{"formula": "Al3B2As4Sb", "sg": "R3m", "xc": "DFT-LDA", "D(E) averaged from about 0.2 eV below to about 0.2 eV above E_F [states/eV per atom]": 0.083}
{"formula": "Ta3Cr", "sg": "P4/mmm", "case": "-1% biaxial strain in the (100) plane", "xc": "GGA-PBEsol", "D(E) averaged from about 0.2 eV below to about 0.2 eV above E_F [states/eV per atom]": 1.191, "average Fermi velocity [10⁵ m/s]": 4.611, "E(ε) − E(0) [meV/atom]": 2.686, "⟨σ_∥⟩ (tension positive) [GPa]": -2.686}
{"formula": "Al3Ni2", "sg": "P6_3/mmc", "case": "lattice fixed to that of Ni2Si3", "xc": "HSE", "D(E) averaged from about 0.2 eV below to about 0.2 eV above E_F [states/eV per atom]": 0.349}
{"formula": "2H-TaS2", "case": "+1.5% uniaxial strain parallel to [1-100]", "xc": "r²SCAN", "D(E) averaged from about 0.2 eV below to about 0.2 eV above E_F [states/eV per atom]": 0.776}
{"formula": "Ga2Ag2CaSr", "sg": "P-3m1", "xc": "GGA-PBEsol", "D(E) averaged from about 0.2 eV below to about 0.2 eV above E_F [states/eV per atom]": 0.648, "Hill-averaged shear modulus G_H [GPa]": 22.65, "E_Hill [GPa]": 58.86, "elastic stiffness c11 [GPa]": 100.2, "elastic stiffness c12 [GPa]": 42.04, "elastic stiffness c13 [GPa]": 34.79}
{"formula": "kotulskite (PdTe)", "sg": "P63/mmc", "case": "+0.5% biaxial strain in the (0001) plane", "xc": "GGA-PBEsol", "D(E) averaged from about 0.2 eV below to about 0.2 eV above E_F [states/eV per atom]": 0.512, "average Fermi velocity [10⁵ m/s]": 5.907, "E(ε) − E(0) [meV/atom]": 0.570, "⟨σ_∥⟩ (tension positive) [GPa]": 0.908}
{"formula": "Fe3Co2", "sg": "C2/m", "case": "-2.4% (001) biaxial strain", "xc": "DFT-LDA", "D(E) averaged from about 0.2 eV below to about 0.2 eV above E_F [states/eV per atom]": 0.749, "spin polarization near E_F [%]": -59.95, "largest local spin magnetic moment μ_spin [μ_B]": 2.651}
{"formula": "Cu6PdPt", "sg": "P4/mmm", "case": "lattice fixed to that of PtNiCu6", "xc": "r²SCAN", "D(E) averaged from about 0.2 eV below to about 0.2 eV above E_F [states/eV per atom]": 0.378}
{"formula": "AuV4SiC2", "sg": "P-6m2", "xc": "HISS", "D(E) averaged from about 0.2 eV below to about 0.2 eV above E_F [states/eV per atom]": 0.304}
{"formula": "Y5SbP4", "sg": "Immm", "xc": "r²SCAN", "D(E) averaged from about 0.2 eV below to about 0.2 eV above E_F [states/eV per atom]": 0.097}
{"formula": "InBSb2", "sg": "P-4m2", "case": "-2% uniaxial strain parallel to [100]", "xc": "HSE", "D(E) averaged from about 0.2 eV below to about 0.2 eV above E_F [states/eV per atom]": 0.036, "E(ε) − E(0) [meV/atom]": 3.310, "tension-positive uniaxial stress [GPa]": -2.057}
{"formula": "GaCoMn2", "sg": "F-43m", "case": "+1.6% (111) biaxial strain", "xc": "GGA-PBEsol", "remark": "doubtful", "D(E) averaged from about 0.2 eV below to about 0.2 eV above E_F [states/eV per atom]": 0.312, "average Fermi velocity [10⁵ m/s]": 1.707, "spin polarization near E_F [%]": 79.59, "largest local spin magnetic moment μ_spin [μ_B]": 2.667, "E(ε) − E(0) [meV/atom]": 7.606, "⟨σ_∥⟩ (tension positive) [GPa]": 6.487}
{"formula": "Mo2ZrTaP4", "sg": "Pmm2", "xc": "DFT-LDA", "D(E) averaged from about 0.2 eV below to about 0.2 eV above E_F [states/eV per atom]": 0.350}
{"formula": "RhNbTaTi", "sg": "F-43m", "case": "lattice fixed to that of TiTaMoRh", "xc": "GGA-PBEsol", "D(E) averaged from about 0.2 eV below to about 0.2 eV above E_F [states/eV per atom]": 0.837, "Drude ħω_p (rms average over x, y and z) [eV]": 4.635, "orientation-averaged ρλ product [10⁻¹⁶ Ω m²]": 10.89}
{"formula": "Au3Ru", "sg": "Cmmm", "case": "lattice fixed to that of RuRh3", "xc": "vdW-DF2", "D(E) averaged from about 0.2 eV below to about 0.2 eV above E_F [states/eV per atom]": 0.862, "average Fermi velocity [10⁵ m/s]": 3.550}
{"formula": "AuCo2Fe2Ti", "sg": "Imm2", "case": "-1% (001) biaxial strain", "xc": "DFT-LDA", "remark": "doubtful", "D(E) averaged from about 0.2 eV below to about 0.2 eV above E_F [states/eV per atom]": 0.864, "spin polarization near E_F [%]": -40.57, "largest local spin magnetic moment μ_spin [μ_B]": 2.149}
{"formula": "Al3Pt4W", "sg": "P4/mmm", "xc": "HSE", "D(E) averaged from about 0.2 eV below to about 0.2 eV above E_F [states/eV per atom]": 0.375}
{"formula": "Mo4Ta3", "sg": "R-3m", "xc": "DFT-LDA", "D(E) averaged from about 0.2 eV below to about 0.2 eV above E_F [states/eV per atom]": 0.485}
{"formula": "SrSi", "sg": "R-3m", "case": "on the lattice of SrAl", "xc": "BEEF-vdW", "D(E) averaged from about 0.2 eV below to about 0.2 eV above E_F [states/eV per atom]": 0.628, "average Fermi velocity [10⁵ m/s]": 5.189}
{"formula": "In3AlSb2As2", "sg": "R3m", "xc": "BEEF-vdW", "D(E) averaged from about 0.2 eV below to about 0.2 eV above E_F [states/eV per atom]": 0.046}
{"formula": "Ga4PtRu2", "sg": "I4/mmm", "xc": "r2SCAN+SOC", "D(E) averaged from about 0.2 eV below to about 0.2 eV above E_F [states/eV per atom]": 0.403}
{"formula": "IrGe", "sg": "P6_3/mmc", "case": "lattice fixed to that of IrSn", "xc": "r²SCAN", "D(E) averaged from about 0.2 eV below to about 0.2 eV above E_F [states/eV per atom]": 0.468, "average Fermi velocity [10⁵ m/s]": 6.601}
{"formula": "FeB-type HfSi", "case": "shear strain of +1.12% between the [010] and [100] directions", "xc": "r²SCAN", "D(E) averaged from about 0.2 eV below to about 0.2 eV above E_F [states/eV per atom]": 0.205, "E(ε) − E(0) [meV/atom]": 1.011, "tangential stress [GPa]": 1.710}
{"formula": "Cr3MnAl2", "sg": "P4mm", "case": "on the lattice of Cr3MnGa2", "xc": "HSE", "D(E) averaged from about 0.2 eV below to about 0.2 eV above E_F [states/eV per atom]": 0.449}